At the PET-OMat-S (machine-learned potential) level, In5GaP6 (P3m1) shows an elastic constant C44 of 28.94 GPa, a Poisson's ratio (Hill average) of 0.269 and a Vickers hardness (empirical estimate) of 4.930 GPa.